r2SCAN+rVV10 with PBEsol's Born charges and ε∞ predicts that perovskite-type CaTiO3 ((110) film clamped to the lattice of SrRuO3, space group Pna21, pseudocubic axes a ≤ b, single domain at 0 K and fixed strain) (remark: this method missed its lab check; the cell is polar, so this may be a frozen ferroelectric's response; r2SCAN+rVV10 overestimates undoped CaTiO3's permittivity) has a mean static relative permittivity of 153, an out-of-plane ε(0) of 176, a static relative permittivity along the a axis of 201, a b-axis static dielectric constant of 201 and a static dielectric constant along c of 56.4.
r2SCAN-D4//ωB97X-D3(BJ) gives dissociative ionization of gaseous Re(OH)3 to Re(OH)2⁺ + OH + 2e⁻ by electron impact (remark: not checked against measurements; includes a large, rough spin-orbit shift; a ground state's spin is unsure) a thermodynamic threshold (T = 0 K) of 11.74 eV.
PBEsol on r2SCAN geometries predicts that the (10-11) CTB in Os (P6_3/mmc, hexagonal) (remark: not checked against measurements) has a fault energy per unit area of 802 mJ/m².
rev-vdW-DF2//r2SCAN+rVV10 predicts that initially bare wurtzite ZnO(10-10) after substituting 2 Br for each of 3.0 O per nm² (surface area of 1.34 nm² per cell) (remark: a rebuilt layer, which a real surface needn't reach) has a change in vacuum level on surface modification, aligned to the potential in the slab interior of 0.49 eV.